Simulation summary

rev-vdW-DF2 predicts that TaHI4* → TaI4* + H* on the Al-terminated Al3Ta(110) surface has a Ta-H distance in the transition state (breaking bond) of 2.56 Å, a magnitude of the transition state's imaginary frequency (rigid slab) of 192 cm-1, a net Bader charge on the adsorbate in the transition state of -2.61 e and a zero-point correction to the forward barrier of -0.08 eV. r2SCAN+rVV10 predicts that the reaction O-ZnEt* + H2O → O-Zn(OH)* + C2H6 (co-reactant's ligand exchange; following O-H* + ZnEt2 → O-ZnEt* + C2H6; the grafted Zn is bonded to one O and one OH of the surface) on bixbyite-structure In2O3(111) surface hydroxylated with 3.4 bridge-bonded OH per nm² (cell cross-section 1.78 nm² parallel to the surface) (remark: this method missed its lab check on barriers) has an activation barrier (from the adsorbed state) of 1.23 eV, a transition-state energy (relative to the separated reactants) of 0.14 eV and a reverse barrier (from the adsorbed products) of 1.01 eV. transition-state theory on HSE06-D3(BJ)//r2SCAN+rVV10 predicts that the reaction O-H* + HfCp2Me2 → O-Hf(C5H5)Me2* + CpH (HfCp2Me2 = bis(cyclopentadienyl)dimethylhafnium) on a-TiO2 with a surface OH coverage of 4.1 per nm² (surface cell area 1.46 nm², p = 10 Pa) (remark: r2SCAN+rVV10 missed its lab check on sticking probabilities; one patch of a glass that a learned potential made; with estimated vibrations) has a log10 of the rate constant of the reaction from the adsorbed state in s⁻¹ (250 °C) of 0.7. rev-vdW-DF2 on r2SCAN+rVV10 geometries predicts that one N2 molecule on free-standing graphene with a divacancy whose 4 rim atoms are replaced by O (remark: r2SCAN+rVV10 missed its lab check on the few such cases measured) has an adsorption energy (in its physisorption well, negative if bound) of -0.140 eV.